{"formula": "monoclinic Y₂CoVN₄", "sg": "P2₁/c", "xc": "r2SCAN meta-GGA", "E_f [eV/atom]": -1.31}